Simulation summary

Within RPBE on r2SCAN+rVV10 geometries, one Na atom on free-standing monolayer h-BN with a single B vacancy (remark: not checked against measurements; leaving the opening costs more) is found to have a barrier to cross the sheet from its landing position of 2.94 eV.
An O atom (bonded to 2 In and 2 Zn; 3.24 Å from the defect) at interstitial H (charge +1; as a hydroxyl; nearest metals Zn at 2.3 Å, Zn at 2.5 Å, Ga at 2.5 Å, In at 2.9 Å and Ga at 3.0 Å) in amorphous In-Ga-Zn oxide (In:Ga:Zn = 1:1:2) was studied in r2SCAN (remark: such values missed their lab check; a learned potential made the glass; the sign means little, as η is near 1), where its ¹⁷O QCC (C_Q) equals -1.63 MHz and its EFG tensor asymmetry equals 0.96.
A free-standing (111) slab, 3.02 nm thick, of cubic AlCo [Pm-3m] (37 atomic planes thick, aluminum outermost on each side) was studied in PBEsol (remark: this method missed its lab check on elements' work functions), where its work function Φ equals 4.65 eV.
the Ir-on-Ir(111) thermal ALD recipe with the dosing order (MeCp)Ir(1,5-COD) → O2 (doses: 10 Pa for 2 s then 100 Pa for 10 s, with 5 s purges, cod: 1,5-cyclooctadiene) was studied in a mean-field microkinetic model on rev-vdW-DF2 (worse than guessing on published processes) (remark: this model missed its lab check; the model has no sink for the precursor's carbon, so any that stays limits growth; no growth of Ir, with solid C favoured; that may be false, as this functional puts deposition too far uphill), where its net areal density of Ir atoms added per cycle at 100 °C equals 0.00 atoms/nm² and its net areal density of Ir atoms added per cycle at 200 °C equals 0.00 atoms/nm².
An Al atom occupying a Hf lattice site next to an interstitial H atom in m-HfO2 (defect charge of 0) was studied in r2SCAN, where its Hf Bader charge (mean of 2 atoms, 3.8 Å from defect centre) equals 2.65 e and its QTAIM charge of a single O atom 5.8 Å away from the defect centre equals -1.30 e.
the aqueous cleavage of the Si-Si bond of SiH-Si at a corner of a ten-atom cage cut from silicon and capped with H, as on a (111) face (a cluster model of silicon) by F⁻ (3 further explicit waters, etchant at 1 mol/L, associative path) was studied in ωB97M-V/C-PCM//B3LYP-D4 (remark: this method missed its lab check; the change with temperature is unreliable), where its common logarithm of the transition-state theory (TST) rate per bond per second in 1 molar etchant at 80 °C equals -3.3.
near-interfacial V_O in an amorphous HfO2/InGa3Zn2O8 bilayer, both layers amorphous (within non-crystalline InGa3Zn2O8, 6.3 Å from interface no. 1) was studied in HISS (remark: one site in one model; shallow levels aren't counted; a nearby site is lower; a lower state of another sort isn't counted; a lower structure may be missing), where its thermodynamically stable charge state with E_F at the valence band maximum of amorphous InGa3Zn2O8 equals 2 e and its defect charge state with the Fermi level at the conduction band edge of amorphous InGa3Zn2O8 equals 0.00 e.
Within LDA, tetragonal (P42/nmc) Hf0.5Zr0.5O2 with Ti on 12.5% of the cation sites (clamped to the polar phase's (001) plane at 0% biaxial strain, in its own lowest orientation, one quasi-random Hf14Zr14Ti4O64 cell) (remark: not checked against measurements; the tetragonal cell is distorted, and is tetragonal only on average) is found to have a shortest lattice parameter of the pseudocubic cell of 4.953 Å, an intermediate-length cell edge in the pseudocubic setting of 5.016 Å and a pseudocubic long-axis length of 5.171 Å.
A Fe atom occupying a Si lattice site in zinc-blende Si0.5Ge0.5 (ordered alloy, total magnetic moment 4 μB for q = 0 and 5 μB for q = -1) was studied in HSE06 (remark: the spin is unsure; such values missed their lab check), where its emission FWHM at 0 K for electron capture in charge state 0 equals 0.08 eV and its PL FWHM (0 K, hole capture, initial charge -1) equals 0.05 eV.
Within r2SCAN+rVV10, pseudomorphic Co/Mo(100) (film thickness 1 ML) (remark: the slab's magnetism may be an artefact) is found to have a WF of 4.62 eV, a shortest distance between the first layer and substrate Mo atoms of 2.54 Å, a q_Bader per atom (first layer) of -0.26 e, an abs(μ_spin) per atom (Hirshfeld, top layer) of 1.86 μ_B and a d-band center of the topmost atomic layer (E_F = 0) of -1.44 eV.
a C vacancy near the interface of SiO2 on 4H-SiC(11-20) (3.8 Å into the 4H-SiC from interface 2, at a site bonded to 4 Si) was studied in HSE06 (remark: one site in one model; includes a wider rearrangement of the stack; the carrier is trapped on other atoms nearby; this method missed its lab check), where its E_t − E_v (0/-2), 4H-SiC equals 2.78 eV, its E_CBM − ε(0/-2) in 4H-SiC equals 0.35 eV, its E(0/-2) − E_V, with E_V of amorphous SiO2 equals 4.90 eV and its thermodynamic transition level (0/-2), energy below the conduction band minimum of amorphous SiO2 equals 2.57 eV.
the gas-phase reaction Nb(NtBu)(NEtMe)3 → Nb(NtBu)(NEtMe)2 + NEtMe was studied in a collision-limit estimate on PBE0-D3(BJ) (remark: not checked against measurements), where its upper limit of log10 k∞ (k∞ in s⁻¹) at 200 °C equals -16.6, its upper limit of log10 k∞ (k∞ in s⁻¹) at 300 °C equals -10.1 and its upper limit of log10 k∞ (k∞ in s⁻¹) at 400 °C equals -5.5.
An O atom (neighbours Ga at 1.86 Å (which has 4 O), Ga at 1.88 Å (4 O), Ga at 1.88 Å (4 O); 2.98 Å from the defect) at an O vacancy holding one H (charge +1; as H on metal; the missing O was bonded to 1 In, 1 Ga and 1 Zn; nearest metals Zn at 1.8 Å, In at 2.2 Å, Ga at 2.7 Å, Zn at 3.3 Å and Zn at 3.7 Å) in amorphous 1:3:2 indium-gallium-zinc oxide was studied in HSE06 ΔSCF on r2SCAN geometries (remark: not checked against measurements; a learned potential made the glass; without the cell's charged background, about 0.2 eV higher per unit of positive charge), where its O 1s core-level binding energy shift relative to the O average in the defect-free film equals 1.18 eV.
An O atom (neighbours Ga at 1.86 Å (which has 3 O), Zn at 2.08 Å (4 O), In at 2.20 Å (5 O), In at 2.39 Å (6 O); 2.21 Å from the defect) at an O vacancy (charge +1; the missing O was bonded to 2 Ga and 1 Zn; nearest metals Ga at 1.8 Å, Ga at 1.9 Å, Zn at 2.1 Å, Ga at 3.2 Å and In at 3.5 Å) in amorphous In-Ga-Zn oxide (In:Ga:Zn = 10:1:1) was studied in r2SCAN (remark: not checked against measurements; a learned potential made the glass; it may ionize in a larger cell; this form is never the stable one in HSE06), where its contact hyperfine parameter for O-17 equals -64.4 MHz, its smallest-magnitude principal value of the ¹⁷O hyperfine tensor equals -56.3 MHz, its intermediate-magnitude principal value of the ¹⁷O hyperfine tensor equals -56.4 MHz and its ¹⁷O hyperfine principal value (largest in magnitude) equals -80.4 MHz.
the solution-phase equilibrium [Sn(OH)3(H2O)3]⁺ ⇄ [Sn(OH)4(H2O)2] + H⁺ (solvent: water) was studied in ωB97M-V/SMD//B3LYP-D4 with 12 explicit outer waters (remark: this method missed its lab check; the method's mean absolute error on like measurements is 1.6 log units; a structure keeps a stray imaginary mode), where its acidity constant pK_a at 25 °C equals 4.0 and its ΔG°_rxn(25 °C) equals 23.0 kJ mol⁻¹.
Within LAK on r2SCAN geometries, an O atom (bonded to 2 In and 2 Zn; 2.75 Å from the defect) at interstitial H (charge -1; as a hydroxyl; nearest metals Zn at 2.5 Å, In at 2.6 Å, Ga at 2.6 Å, Zn at 2.6 Å and Zn at 2.7 Å) in amorphous 2:1:2 indium-gallium-zinc oxide (remark: such values missed their lab check; a learned potential made the glass; it may ionize in a larger cell; metals trap two of the electrons, and in HSE06 such forms are almost never as stable as charge +1) is found to have a ¹⁷O QCC (C_Q) of 2.14 MHz.
Within r2SCAN+rVV10, a free-standing HfO2 slab (parent phase: monoclinic P21/c, orientation: (-111), cation layers: 6) (bare, doped with 1 Y for Hf and 1 interstitial H per 44 Å² cell, dopants in the middle layers) (remark: not checked against measurements) is found to have a solution energy (taking up bixbyite Y2O3 and H2O and giving off monoclinic HfO2) of 0.113 eV per Y and an absolute change in vacuum-level offset upon doping of 0.13 eV.
One N2 molecule in porous low-k organosilicate glass (SiCOH) with two methyl groups per three Si atoms (simulated as Si27C18O45H54) (static structure, most stable location in one simulation box, center-to-nearest-atom distance in undisturbed glass: 2.7 Å, shortest contact: N···H 2.78 Å) was studied in r2SCAN+rVV10 (remark: the glass is a bond-switching model), where its net Bader charge on the molecule equals -0.01 e, its intramolecular bond length equals 1.112 Å, its max. glass-atom displacement equals 0.17 Å and its glass strain energy equals 0.01 eV.
The reaction [C2H3O2]* + RuCp2 → C5H5* + [C2H3O2]Ru(C5H5) (RuCp2 = bis(cyclopentadienyl)ruthenium) at a full inhibitor layer of acetic acid (bound by AcOH + OH* → C2H3O2* + H2O; 3.4 per nm²) on amorphous SiO2 with 4.1×10¹⁴ OH/cm² (1.45 nm² periodic slab model) was studied in ωB97M-V//r2SCAN+rVV10 (remark: not checked against measurements; one patch of a glass that a learned potential made; the separated products may be too high; the slab has a lower form), where its ΔE_r for non-interacting reactants going to non-interacting products equals 2.74 eV.
Within r2SCAN ΔSCF on r2SCAN+rVV10 geometries, an Ir atom (in C10H14IrO4; bonded to 4 O, and to Si of the surface) of the adsorbed product of the step Si-H* + Ir(acac)3 → Si-Ir(acac)2* + Hacac on dimerized Si(100) (2×1) with a monolayer of H, one on each dimer atom (0.85 nm⁻² coverage) (remark: its lab check passed, but had no case like this; its calibration, in a metal, may not carry over; the product may have lower forms; less sure for a transition metal in a compound) is found to have a BE(Ir 4f7/2) relative to E_vac of the surface prior to adsorption (single-line experimental calibration) of 66.28 eV.
Within r2SCAN, a Mg atom occupying an Al lattice site next to an interstitial H atom in corundum (Al2O3) (charge +2, C1 symmetry, local vibrational mode: the 3rd highest of 3, a bend or wag of H across its bond to O) is found to have an ω_harm of 1055 cm-1 and a harmonic wavenumber after ¹⁶O → ¹⁸O isotopic substitution of one oxygen atom 1.00 Å from the defect's hydrogen of 1052 cm-1.
Within rev-vdW-DF2, formation of cyclo[CCCHCHCCCHCH]* and H* from cyclo[CCCH2CHCCCHCH]* on the IrAl(110) facet with Al/Ir termination (remark: this method missed its lab check) is found to have an E_a from the adsorbed reactant of 1.14 eV.
Within rev-vdW-DF2//r2SCAN+rVV10, the reaction Zr* + 4 F* + 4 Al(CH3)3(g) → Zr vacancy + Zr(CH3)4(g) + 4 AlF(CH3)2(g) at a top Zr atom (originally bonded to 6 F) on β-ZrF4(100) (1.54 nm² cell) (remark: r2SCAN+rVV10 missed its lab check on which materials etch) is found to have an overall reaction energy per atom removed of 3.97 eV.
the reaction Ru3(CO)12(g) → 3 Ru(s) + 6 C(s) + 6 CO2(g) was studied in optB88-vdW//rev-vdW-DF2 (remark: this method missed its lab check, putting depositions too far uphill), where its E_elec(products) − E_elec(reactants) equals -5.04 eV, its Gibbs reaction energy at 200 °C, all gases at 1 bar each equals -7.40 eV, its Gibbs reaction energy at 300 °C, all gases at 1 bar each equals -7.89 eV and its Gibbs reaction energy at 400 °C, all gases at 1 bar each equals -8.35 eV.
the Σ3 (110) twist grain boundary in rock-salt TaC was studied in PBEsol + Landauer transport (remark: the same calculation in r2SCAN missed its lab check on pure metals' clean boundaries), where its resistance–area product (RA) equals 1.47 fΩ m², its mean electron reflectance equals 61.2 % and its area-normalized Landauer conductance equals 0.4166 ×10¹⁵ S/m².
the Ti adatom on free-standing penta-PdS2 monolayer was studied in dielectric-dependent range-separated hybrid r2SCAN (remark: such values missed their lab check), where its (+1/0) defect level above the top of the valence band equals -0.11 eV, its donor ionization energy (+1/0) equals 2.87 eV, its position of the +1/0 defect transition level relative to E_vac equals -6.64 eV, its acceptor ionization energy (0/-1) equals 1.98 eV, its (0/-1) defect level below the bottom of the conduction band equals 0.77 eV and its position of the 0/-1 defect transition level relative to E_vac equals -4.55 eV.
the gas-phase ligand exchange Pt(MeCp)(CH3)3 + Al(CH3)2Cl → Pt(MeCp)(CH3)2Cl + Al(CH3)3 was studied in ωB97X-D3(BJ), where its S(TS) − ΣS(isolated starting reactants) at 298 K and 1 bar for step 1 of 2 on the singlet path equals -219.7 J/(mol K) and its ZPE(TS) − ΣZPE(separated reactants) for step 1 of 2 on the singlet path equals 6.1 kJ mol⁻¹.
Within r2SCAN+rVV10//rev-vdW-DF2, cyclo[C(CH2CH3)(O)CHCHCHCH](ads) → CH3CH2C(O)CHCHCHCH(ads) on Rh(111) (remark: not checked against measurements; the slab's lower magnetic state isn't used) is found to have a reaction energy E_rxn, non-interacting separate adsorbates of -0.58 eV.
Mo2BC [Cmcm] (r2SCAN structure, axes c < a < b) was studied in r2SCAN (remark: the lattice has imaginary phonons at 295 K in one or more functionals), where its Fermi velocity averaged over the Fermi surface equals 5.42 ×10⁵ m/s.
gaseous MoCpMe(CO)⁺ (doublet, cation of: carbonyl(cyclopentadienyl)(methyl)molybdenum) was studied in ωB97X-D3(BJ), where its sum of Hirshfeld atomic spin populations over the methyl ligand equals 0.01 and its Hirshfeld spin population on the carbonyl ligand equals 0.02.
Within r2SCAN+rVV10//rev-vdW-DF2, solid W(C5H4tBu)2H2 (molecular crystal, space group P-1, 2 formula units per primitive cell, hypothetical packing copied from the Mo analogue) (remark: the same calculation in rev-vdW-DF2 missed its lab check on differences between like compounds) is found to have an E_sub (no ZPE or thermal corrections) of 126.2 kJ mol⁻¹ and an enthalpy of sublimation at 298 K, estimated as the static sublimation energy minus 2RT of 121.2 kJ mol⁻¹.
HCl adsorbed on bare 4H-SiC(11-20) (coverage 0.93 per nm², intact) was studied in HSE06-D3//r2SCAN+rVV10 (remark: the same calculation in r2SCAN+rVV10 missed its lab check; at best metastable, as a reacted form is lower in r2SCAN+rVV10), where its E_ad (negative values indicate attraction to the surface) equals -0.57 eV.